Task: estimate the r2SCAN result for Ba$_2$BiO$_6$Y (No. 12) (at 300 K).
Answer: 3rd-order/2nd-order force ratio in percent for thermal displacements with classical statistics 15, 100 × τ$_{4ph}$⁻¹/τ$_{total}$⁻¹ for heat-carrying modes 22 and percentage of κ$_{lat}$ carried by phonon coherences 21

Q: What does r2SCAN give for Ge$_2$InNaO$_6$ (No. 15) (at 600 K)?
A: The 3rd-order/2nd-order force ratio in percent for thermal displacements with classical statistics is 22, the 100 × τ$_{4ph}$⁻¹/τ$_{total}$⁻¹ for heat-carrying modes is 26 and the percentage of κ$_{lat}$ carried by phonon coherences is 34.

Task: estimate the r2SCAN result for half-Heusler ScNiSb (F-43m) (at 300 K).
Answer: 3rd-order/2nd-order force ratio in percent for thermal displacements with classical statistics 14, 100 × τ$_{4ph}$⁻¹/τ$_{total}$⁻¹ for heat-carrying modes 4 and percentage of κ$_{lat}$ carried by phonon coherences 0.00

Q: What does r2SCAN+rVV10 give for InPS$_3$Se (No. 1) (at 600 K)?
A: The 3rd-order/2nd-order force ratio in percent for thermal displacements with classical statistics is 23, the 100 × τ$_{4ph}$⁻¹/τ$_{total}$⁻¹ for heat-carrying modes is 21 and the percentage of κ$_{lat}$ carried by phonon coherences is 5.

Task: estimate the r2SCAN result for CuAl5S8 (F-43m) (at 300 K).
Answer: 3rd-order/2nd-order force ratio in percent for thermal displacements with classical statistics 16, 100 × τ$_{4ph}$⁻¹/τ$_{total}$⁻¹ for heat-carrying modes 5 and percentage of κ$_{lat}$ carried by phonon coherences 5

Task: estimate the r2SCAN result for Ni3Sn (P63/mmc) (at 300 K).
Answer: 3rd-order/2nd-order force ratio in percent for thermal displacements with classical statistics 17, 100 × τ$_{4ph}$⁻¹/τ$_{total}$⁻¹ for heat-carrying modes 9 and percentage of κ$_{lat}$ carried by phonon coherences 4

Task: estimate the r2SCAN result for F$_5$GdK$_2$ (No. 62) (at 300 K).
Answer: 3rd-order/2nd-order force ratio in percent for thermal displacements with classical statistics 23, 100 × τ$_{4ph}$⁻¹/τ$_{total}$⁻¹ for heat-carrying modes 12 and percentage of κ$_{lat}$ carried by phonon coherences 29

Task: estimate the r2SCAN result for calcite-type ytterbium orthoborate (at 300 K).
Answer: 3rd-order/2nd-order force ratio in percent for thermal displacements with classical statistics 14, 100 × τ$_{4ph}$⁻¹/τ$_{total}$⁻¹ for heat-carrying modes 5 and percentage of κ$_{lat}$ carried by phonon coherences 5